| formula | space group | system | functional | remark | result |
|---|---|---|---|---|---|
| Ta self-diffusion along the Σ7 (321)[-111] symmetric tilt grain boundary in bcc Ta | - | - | RPBE | the same calculation in r2SCAN missed its lab check; metastable, as the host can rebuild around the defect; may depend on the cell's width | activation energy in the easiest direction minus the bulk's -1.55 eV |
| wurtzite AlN | P6_3mc | Ge_Al–H_i complex, charge +1, spin 1/2, about Cs symmetry, nucleus: N with 4 Al at 1.88 to 1.90 Å, 2.29 Å from the atom with the most spin, mean of 2 alike | r2SCAN on HSE06 geometries | this charge is never the stable one | quadrupole coupling eQVzz/h of ¹⁴N 0.10 MHz; net spin on the atom (in its Voronoi cell) 0.066 electrons |
| the gas-phase ion-pair formation e⁻ + W(CO)5(PMe3) → W(CO)4(PMe3)⁻ + CO⁺ + e⁻ | - | - | B2GP-PLYP-D3(BJ)//ωB97X-D3(BJ) | not checked against measurements | thermochemical threshold energy at 0 K 14.56 eV |
| c-Si | - | Zn_Si–Co_i complex, charge 0, spin 1/2, about Cs symmetry, nucleus: Si with 4 Si at 2.36 to 2.39 Å and 1 Co at 2.81 Å, 2.81 Å from the atom with the most spin, mean of 2 alike | DFT-HSE06 | the ground state is unsure; may be spin-contaminated; the isotropic part lacks core polarization | isotropic ²⁹Si hyperfine coupling a -21.8 MHz; axial ²⁹Si hyperfine coupling b (A∥ = a + 2b) 1.98 MHz |
| pristine surface of amorphous InGaZnO4 | - | C atom (in C9H17N2Zr; bonded to 3 H and N; one of 4 alike) of reacted ZrCp(NMe2)3 (split into C9H17N2Zr (on O and Zn) and C2H6N (on Ga)), adsorption density 0.86 nm⁻² | r2SCAN ΔSCF on r2SCAN+rVV10 geometries | not checked against measurements; one small patch, and a learned potential made the glass; other products may be lower | core-level C 1s binding-energy shift (relative to C bonded to 3 H and N in gaseous ZrCp(NMe2)3) 0.80 eV |
| SiO2 on a Si(001) substrate (model #2) | - | Si dangling bond (backed by three Si, a centre of the Pb family) near the interface, 1.2 Å into the Si from interface 2, total charge 0, reaction: Si• + H2 → Si-H + H | DFT-r2SCAN | one path at one site in one model; the same calculation in HSE06 missed its lab check | reaction energy from separated reactants to separated products 1.26 eV |
| Ge(100)-(2×1), with one OH and one H on each dimer, and every OH on the same side of the row | - | Ta atom (in C8H24N4Ta; bonded to 4 N, and to O of the surface) of the adsorbed product of the step O-H* + Ta(NMe2)5 → O-Ta(NMe2)4* + HNMe2, coverage 0.78 per nm² | HSE06 ΔSCF on r2SCAN+rVV10 geometries | not checked against measurements; the product may have lower forms; less sure for a transition metal in a compound | core-level Ta 4f7/2 binding-energy shift (relative to Ta bonded to 5 N in gaseous Ta(NMe2)5) -0.19 eV |
| CoSi2 | Fm-3m | point defect O_i, lowest-energy O interstitial, CN = 2 Si, off-lattice displacement of host Co | DFT-r2SCAN | - | Bader charge of O -1.64 e; Bader volume of O 12.4 Å³ |
| hydroxylated anatase TiO2(001), OH_t density = 4.7 nm⁻² (t = terminal) | - | reaction O-H* + Ti(OMe)4 → O-Ti(OMe)3* + MeOH (first ligand exchange), A = 1.28 nm² per surface cell | rev-vdW-DF2//r2SCAN+rVV10 | not checked against measurements | adsorption energy before reaction (negative if bound) -1.76 eV; reaction energy (from the separated reactants to the separated products) -0.88 eV; reaction energy (from the separated reactants to the separated products, at the best site found) -1.15 eV; reaction energy (from the separated reactants to the adsorbed products, before desorption) -1.16 eV; desorption energy of the gaseous product 0.28 eV |
| reaction Ru(C6H6)(chd)* → Ru(cyclo[CCHCHCHCHCH])(chd)* + H* on Al-terminated RuAl(100) precovered with 1.9 CH3CH(CH2)CH3 per nm² | - | 1.61 nm² cell, chd: 1,3-cyclohexadiene | r2SCAN+rVV10//rev-vdW-DF2 | the same calculation in rev-vdW-DF2 missed its lab check on clean surfaces' barriers; the barrier may be too low, as DFT didn't follow the whole path | activation barrier from the adsorbed reactant 0.56 eV |
| substrate-free HfO2 film 8 cation layers thick, cut parallel to the (201) plane of the antipolar Pbca crystal | - | reference cell for hkl: 10.0 × 5.2 × 5.0 Å, adsorbate loading per face: 3 H2O per 74 Å² | r2SCAN+rVV10 | not checked against measurements; sensitive to the arrangement of H | mean bond length of O bound to 3 cations (at the face with the higher vacuum level) 2.09 Å; mean Bader charge of O bound to 3 cations (at the face with the higher vacuum level) -1.30 e; mean bond length of OH bound to 1 cation (at the face with the higher vacuum level) 1.98 Å; mean Bader charge of OH bound to 1 cation (at the face with the higher vacuum level) -0.65 e; mean bond length of OH bound to 2 cations (at the face with the higher vacuum level) 2.18 Å; mean Bader charge of OH bound to 2 cations (at the face with the higher vacuum level) -0.70 e |
| amorphous multicomponent oxide with In, Ga and Zn cations in a mole ratio of 3:2:1 | - | In atom (bonded to 6 O at 2.08 to 2.46 Å), no defects, quench #4 | DFT-r2SCAN | such values missed their lab check, which had only other elements; a learned potential made the glass | quadrupole coupling C_Q of ¹¹⁵In -293 MHz; field-gradient asymmetry η 0.50 |